Q: What does PET-MAD-S 1.6+D3(BJ) (machine-learned potential) give for C$_2$Cl$_4$N$_3$P (Cmcm, No. 63) (under an applied pressure of 2 GPa)?
A: The volume is 17.3 Å³/atom.